Q: What does DFT (r2SCAN) give for molybdenum (211) surface (bcc) with one chemisorbed or physisorbed chlorine atom per cell (146 Å² surface cell)?
A: The mean interatomic distance of bonded Mo–Cl pairs linking added atoms and substrate is 2.47 Å.

Q: What does r2SCAN ΔSCF on r2SCAN+rVV10 geometries give for a Hf atom (in Cl2HHfO; bonded to O and 2 Cl, and to 3 O of the surface) of the adsorbed product of the step O-HfCl3* + H2O → O-HfCl2(OH)* + HCl (earlier: HfCl4 binds at O-H and loses Cl as HCl) on monoclinic ZrO2(-111) hydroxylated to 4.5 bridged OH groups/nm² (coverage 0.75 per nm²) (remark: its lab check passed, but had no case like this; its calibration, in a metal, may not carry over; the product may have lower forms; less sure for a transition metal in a compound)?
A: The binding energy Eb of the hafnium 4f7/2 level with respect to the vacuum level of the surface without adsorbates (calibrated to one measured line) is 21.02 eV.

Task: estimate the PBEsol ΔSCF on r2SCAN+rVV10 geometries result for a Se atom (in C6H17HfN2Se; bonded to H and Hf; accepting an H bond from O) of the adsorbed product of the step O-Hf(NEtMe)3* + H2Se → O-Hf(NEtMe)2(SeH)* + HNEtMe (earlier: Hf(NEtMe)4 binds at O-H and loses NEtMe as HNEtMe) on SiO2(101) (α-cristobalite, single SiOH: 4.9 nm⁻²) (coverage 0.61 per nm²) (remark: its lab check passed, but had no case like this; its calibration, in a metal, may not carry over; the product may have lower forms).
Answer: binding energy Eb of the selenium 3d5/2 level with respect to the vacuum level of the surface without adsorbates (calibrated to one measured line) 59.72 eV

Q: What does ωB97M-V//ωB97X-D3(BJ) give for bond cleavage in isolated TaCl4(NH2)⁻ giving TaCl4⁻ + NH2 (remark: not checked against measurements; a ground state's spin is unsure)?
A: The ΔE_diss(0 K) is 3.97 eV.

Q: What does ωB97M-V//ωB97X-D3(BJ) give for the gas-phase reaction SiCl(CH3)3 + N2H4 → Si(CH3)3(NHNH2) + HCl?
A: The ΔH_rxn at 298 K is 52.9 kJ mol⁻¹, the reaction Gibbs energy ΔrG at 100 °C and 1 bar is 54.1 kJ mol⁻¹, the reaction Gibbs energy ΔrG at 200 °C and 1 bar is 54.4 kJ mol⁻¹, the reaction Gibbs energy ΔrG at 300 °C and 1 bar is 54.6 kJ mol⁻¹ and the reaction Gibbs energy ΔrG at 400 °C and 1 bar is 54.6 kJ mol⁻¹.

Task: estimate the r2SCAN-D4/SMD//B3LYP-D4 result for the aqueous cleavage of the Si-N bond of Si(OH)3-NHSi(OH)3 (a cluster model of silicon nitride) by F⁻ (3 further explicit waters, etchant at 1 mol/L, associative path) (remark: this method missed its lab check).
Answer: G_rel of the reactant complex (RC) at 25 °C, with the infinitely separated reactants set to zero -4.5 kJ mol⁻¹, relative Gibbs energy of TS1 (Si-F formation, 25 °C, separated reactants taken as zero) 28.2 kJ mol⁻¹, free energy of intermediate 1 (adduct) at 25 °C with respect to the separated reactants 13.6 kJ mol⁻¹, free energy of the hydrogen-transfer transition state TS2 with respect to the isolated reactants at 25 °C 32.4 kJ mol⁻¹, G(INT2, adduct) − G(separated reactants) at 25 °C -0.3 kJ mol⁻¹ and Gibbs free energy of TS3 (Si-N bond cleavage and H transfer) relative to the separated reactants at 25 °C 12.9 kJ mol⁻¹

Task: estimate the RPBE result for Ag2AlSc in No. 225 (remark: not checked against measurements).
Answer: AFS (sum of spin-up and spin-down) 21.4 Å⁻², Fermi velocity averaged over the Fermi surface 6.29 ×10⁵ m/s and electronic density of states at the Fermi energy, N(EF) 0.437 states/(eV atom)

Task: estimate the DFT (r2SCAN) result for an O atom (bonded to 1 In, 1 Ga and 1 Zn at 1.80 to 2.07 Å) in amorphous indium gallium zinc oxide with an atomic ratio of In:Ga:Zn = 1:3:2 (defect-free, quenched sample 1) (remark: such values missed their lab check; a learned potential made the glass).
Answer: ¹⁷O quadrupole coupling constant (C_Q) 3.48 MHz and quadrupolar asymmetry parameter ηQ 0.52

Q: What does r2SCAN-D4//ωB97X-D3(BJ) give for the gas-phase dissociative electron attachment e⁻ + GeMe3(SiMe3) → GeMe3 + SiMe3⁻ (remark: not checked against measurements)?
A: The thermodynamic threshold energy at 0 K is 2.34 eV.

Q: What does rev-vdW-DF2 give for the band of the Si-H stretch of SiH bonded to three Si (one mode per cell) at the reacting site after the step SiH2CH3* → SiH* + CH4(g) (at two bonded surface atoms (Si-SiH2CH3 and Si-H)) on (110)-oriented silicon with hydrogen surface termination outside the reaction site (1.3 nm² cell) (remark: the product may have lower forms)?
A: The bond length averaged over the stretching bonds is 1.505 Å.

Task: estimate the rev-vdW-DF2 with HSE06 band edges result for the Na interstitial (Na_i) in indium gallium zinc oxide (ZnInGaO4) in No. 160 (with the pure elements as reservoirs) (remark: a lower state may be missing; not checked against measurements).
Answer: midgap formation energy -0.68 eV and defect charge state q (EF at midgap) 1 e

Task: estimate the transition-state theory on rev-vdW-DF2//r2SCAN+rVV10 result for the reaction AsH3(g) + CH3* → AsH2* + CH4(g) (exchange with a surface group; the molecule's H atom bonds to the surface group's C atom, and the rest of the molecule stays on the surface) at a surface Ga atom at the trench's edge on β2(2×4) reconstruction of otherwise bare GaAs(001) (a neighbouring As bears H, 2.55 nm² cell) (remark: not checked against measurements).
Answer: decadic logarithm of the rate per available site in 1/s, from the gas phase over the barrier, at 1 Torr and 400 °C -4.3, decadic logarithm of the rate per available site in 1/s, from the gas phase over the barrier, at 1 Torr and 550 °C -3.1, decadic logarithm of the rate per available site in 1/s, from the gas phase over the barrier, at 1 Torr and 700 °C -2.2, log10 of the surface reaction rate constant in s⁻¹, starting from the adsorbed state, at 400 °C 2.6, log10 of the surface reaction rate constant in s⁻¹, starting from the adsorbed state, at 550 °C 4.3 and log10 of the surface reaction rate constant in s⁻¹, starting from the adsorbed state, at 700 °C 5.5

Q: What does r2SCAN on r2SCAN+rVV10 geometries give for free-standing rs-MgO(100) (bulk space group Fm-3m, thickness of 8 cation layers) (2×2 cell, with 4 H2O taken up on each face per 35 Å² cell) (remark: the same calculation in r2SCAN+rVV10 missed its lab check)?
A: The E_surf (mean of both faces, relative to the crystal and free H2O at 0 K) is -0.47 J/m² and the E_ads per H2O on the clean slab (negative if exothermic) is -0.859 eV.

Task: estimate the harmonic transition-state theory on rev-vdW-DF2 result for the reaction Ru(acac)2(CO)* → Ru(acac)2* + CO* on Ru(10-11) (acac: acetylacetonate) (remark: this method missed its lab check on barriers; an earlier saddle may be higher; no saddle was found on the path).
Answer: log10 of the forward rate constant in s⁻¹ at 200 °C 11.2, log10 of the forward rate constant in s⁻¹ at 300 °C 11.8, log10 of the forward rate constant in s⁻¹ at 400 °C 12.2 and log10(k_rev/s⁻¹) at 300 °C, per site at unit coverages 10.8

Task: estimate the DFT (r2SCAN) result for Cl-for-Cu substitution at the (211) twin boundary in θ-CuAl2 (substituting for Cu 1.3 Å from the boundary plane, one solute atom per 0.74 nm²) (remark: not checked against measurements).
Answer: ΔE_seg from a substitutional site in bulk CuAl2 (negative = attractive) -0.24 eV

Task: estimate the scalar-relativistic r2SCAN result for an isolated Y⁰–Zr⁰ atom pair (lowest electronic state found, spin-unrestricted).
Answer: expectation value of the total spin-squared operator S² at r = 0.7 Å 0.76, expectation value of the total spin-squared operator S² at r = 0.8 Å 0.77, expectation value of the total spin-squared operator S² at r = 0.9 Å 0.75, expectation value of the total spin-squared operator S² at r = 1 Å 3.76, expectation value of the total spin-squared operator S² at r = 1.1 Å 0.76 and expectation value of the total spin-squared operator S² at r = 1.2 Å 3.76

Task: estimate the HSE06 on r2SCAN geometries result for an O atom (bonded to 2 In and 2 Zn; 3.15 Å from the defect) at interstitial H (charge -1; as H on metal; nearest metals In at 1.9 Å, In at 1.9 Å, Zn at 3.0 Å, Ga at 3.3 Å and In at 3.4 Å) in amorphous indium gallium zinc oxide with an atomic ratio of In:Ga:Zn = 2:2:1 (remark: such values missed their lab check; a learned potential made the glass; usually not the lowest form at this charge).
Answer: ¹⁷O quadrupole coupling constant (C_Q) 3.01 MHz

Task: estimate the ωB97X-D3(BJ) result for gaseous Co(SiH3)⁻ (quartet, anion of: (silyl)cobalt) (remark: a ground state's spin is unsure).
Answer: ZPE correction 0.608 eV, ω_min (harmonic) 251 1/cm and highest ν_harm 2037 1/cm

Task: estimate the rev-vdW-DF2//r2SCAN+rVV10 result for the etch reaction ScF3(s) + 3 HBr(g) → ScBr3(g) + 3 HF(g) of ScF3 in its bulk form in Pm-3m (remark: only r2SCAN+rVV10 has a lab check's verdict).
Answer: ΔE_rxn per atom removed (overall reaction) 3.74 eV

Task: estimate the ωB97X-D3(BJ) result for gaseous MnCpF⁺ (quintet, cation of: (cyclopentadienyl)fluoromanganese).
Answer: Hirshfeld atomic charge of Mn 0.71 e, net Hirshfeld charge on the C₅H₅ ligand 0.54 e, Hirshfeld atomic charge of F -0.25 e, spin population (Hirshfeld) of the manganese atom 4.15, Hirshfeld spin on Cp -0.30 and spin population (Hirshfeld) of the fluorine atom 0.15

Task: estimate the transition-state theory on RPBE//r2SCAN+rVV10 result for the reaction SiCl4(g) → SiCl3* + Cl* (dissociative adsorption; SiCl3 goes to the C atom and Cl to the Si atom) at two bonded surface atoms (bare Si and bare C) on otherwise H-covered 4H-SiC(11-20) (1.07 nm² cell) (remark: r2SCAN+rVV10 missed its lab check on barriers).
Answer: decadic logarithm of the rate per available site in 1/s, from the gas phase over the barrier, at 1 Torr and 1100 °C -3.1, decadic logarithm of the rate per available site in 1/s, from the gas phase over the barrier, at 1 Torr and 1350 °C -2.3 and decadic logarithm of the rate per available site in 1/s, from the gas phase over the barrier, at 1 Torr and 1600 °C -1.7

Task: estimate the scalar-relativistic Hartree-Fock result for an isolated pair of neutral In and Sn atoms (lowest electronic state found, relative to the separate atoms) (remark: not checked against measurements).
Answer: V(r = 0.35 Å) 9186.7 eV, V(r = 0.4 Å) 6381.9 eV, V(r = 0.45 Å) 4641.3 eV, V(r = 0.5 Å) 3464.9 eV, V(r = 0.6 Å) 1978.4 eV and V(r = 0.7 Å) 1147.9 eV

Q: What does CCSD(T)//PBE0-D3(BJ) give for the gas-phase reaction CuF2 → CuF + F (remark: a large T1 diagnostic)?
A: The bond dissociation enthalpy at 298 K is 370.9 kJ mol⁻¹.

Q: What does DFT (r2SCAN) give for wz-Zn0.67Mg0.33O with Ga and compensating vacancies on 12.5% and 6.25% of the cation lattice sites, respectively (stress-free, one quasi-random Zn23Mg16Ga6O48 cell, uniform polarization reversal through the layered hexagonal structure) (remark: not checked against measurements)?
A: The activation barrier for ferroelectric switching is 32.0 meV per formula unit and the relative energy of the reversed state (initial state = 0, dopants not redistributed) is 17.0 meV per formula unit.

Task: estimate the CCSD(T)//ωB97X-D3(BJ) result for the gas-phase ion-pair formation e⁻ + dmae → (CH3)2NCH2CHO⁺ + H⁻ + e⁻ (parent molecule: 2-dimethylaminoethoxyl radical) (remark: not checked against measurements).
Answer: thermodynamic threshold energy at 0 K 7.92 eV

Task: estimate the hybrid DFT (HSE06) result for Ru on Hf's site in monoclinic HfO2 in P21/c (net spin 1 μB at charge -1 and 0 μB at charge -2) (remark: the host also self-traps holes; such values missed their lab check).
Answer: full width at half maximum of the emission band at 0 K for hole capture at charge -2 0.51 eV

Task: estimate the r2SCAN+rVV10 result for the reaction Ru(EtCp)2 → C14H17Ru* + H* (by C-H scission, on the surface's metal atoms; Ru(EtCp)2 = bis(ethylcyclopentadienyl)ruthenium) at a full inhibitor layer of acetylacetone (enol) (bound by Hacac → C5H7O2* + ½ H2; 3.4 per nm²), less one molecule per cell, on bare (100) face of TiN (1.78 nm² cell) (remark: not checked against measurements; a product has no bond to the surface, and might desorb).
Answer: reaction energy to the adsorbed products, relative to the separated reactants 0.90 eV

Task: estimate the r2SCAN ΔSCF on HSE06 geometries result for an Al atom (bonded to 5 O at 1.77 to 1.93 Å; 1.4 Å into the amorphous Al2O3 from the interface) in a stack of bilayer of a-Al2O3 on top of a-Si3N4 (remark: atoms' shifts narrowly missed their lab check; one small model of the interface; the frozen core made Al's shifts 12% off in test molecules).
Answer: Al 2p core-level shift with respect to the mean binding energy in the a-Al2O3 interior -0.67 eV

Task: estimate the DFT (r2SCAN) result for Hf on Al's site in ScAl7N8 in Cm (an ordered alloy, on the 2a site with 4 N neighbours at a mean 1.91 Å) (remark: this charge state isn't settled).
Answer: Hf–N nearest-neighbour bond length for charge 0 2.05 Å and Hf off-site displacement, q = 0 0.19 Å

Q: What does HSE06 ΔSCF give for a Si atom (bonded to 4 N at 1.65 to 1.88 Å; 1.6 Å from the defect's centre; 1.5 Å into the amorphous Si3N4 from the interface) at an N dangling bond (backed by two Si) (charge -1; 0.8 Å into the amorphous Si3N4 from the interface) in a stack of Si3N4 film on the Si(111) substrate (remark: atoms' shifts narrowly missed their lab check; one small model of the interface; the frozen core made Si's shifts 12% too large in test molecules)?
A: The ΔBE (Si 2p, same atom, with defect minus without) is -1.15 eV.

Task: estimate the BEEF-vdW on rescaled rev-vdW-DF2 geometries result for carbon replacing one silicon atom in the outermost layer of the (210) surface of TiSi terminated by silicon and titanium (axes b < c < a) (remark: the same calculation in rev-vdW-DF2 missed its lab check on pure metals).
Answer: formation energy of substitutional C at the Si site with respect to CH4(g) − 2 H2(g) and Si(s) 2.52 eV and seg. energy (ref. like site at depth 5.0 Å, negative favors this site) -0.52 eV

Q: What does optB86b-vdW on r2SCAN geometries give for Cu migration by the vacancy mechanism in Ta in Im-3m (on Ta's site, paired with a vacancy of Ta) (remark: the same calculation in r2SCAN missed its lab check on differences between solutes)?
A: The Ea for diffusion, equilibrium cv is 3.79 eV and the activation energy for diffusion with a frozen-in vacancy concentration is 0.61 eV.